Simulation summary

DFT (PBEsol) predicts that a sheet of Sb2Te2Se (remark: doubtful: the cell and its end members may not have kept one structure) has an enthalpy of mixing from the two-dimensional end members Sb2Se3 and Sb2Te3 of the same structure type of -7.692 meV atom⁻¹.